formula, space group, system, theory, remark, substitution energy [eV]
Ca3 Sr1 Zn2, "P4mm, No. 99", "gold replacing zinc (next to 4 Ca and 4 Sr), substitution level 1/8", rev-vdW-DF2, doubtful: it includes the strain energy of another functional's geometry, -1.1
Hf2 N3 Sr1, "C2/m, No. 12", "fluorine replacing nitrogen (4-fold site), substitution level 1/15", PET-MAD-S 1.6 (machine-learned potential), -, -0.4
Sb2 Sn1 Zr5, "C2/c, No. 15", "zinc replacing tin, substitution level 1/4", AM05, doubtful: it includes the strain energy of another functional's geometry, 0.1
Cd3 S1 Se3 Zn1, "Pm, No. 6", "indium replacing cadmium (site 1 of 3), substitution level 1/12", r²SCAN, -, 1.0